When [MoOF₄(OH)]2- in aqueous media (octahedral, S = 1/2) is calculated with B3LYP-D4/C-PCM with 12 explicit outer waters, the Mo–F bond length (avg.) is 2.017 Å, the average Mo–O(oxo) bond length is 1.699 Å, the ⟨r(Mo–O_OH)⟩ is 1.966 Å, the count of donated hydrogen bonds to outer-sphere water is 1 and the hydrogen-bond number N_HB (donor: outer waters, acceptor: solute) is 9.
We ran B3LYP-D4/C-PCM with 12 explicit outer waters on [MoO₂F₃(OH)]2- in aqueous media (octahedral, spin multiplicity 1) and found that its Mo–F bond length (avg.) is 2.067 Å, its average Mo–O(oxo) bond length is 1.715 Å, its ⟨r(Mo–O_OH)⟩ is 1.953 Å, its count of donated hydrogen bonds to outer-sphere water is 1 and its hydrogen-bond number N_HB (donor: outer waters, acceptor: solute) is 8.
When the aqueous [MoOF₅(OH)]³⁻ ion (pentagonal bipyramidal, doublet) is calculated with B3LYP-D4/C-PCM with 12 explicit outer waters, the Mo–F bond length (avg.) is 2.047 Å, the average Mo–O(oxo) bond length is 1.802 Å, the ⟨r(Mo–O_OH)⟩ is 2.011 Å, the count of donated hydrogen bonds to outer-sphere water is 0.00 and the hydrogen-bond number N_HB (donor: outer waters, acceptor: solute) is 11.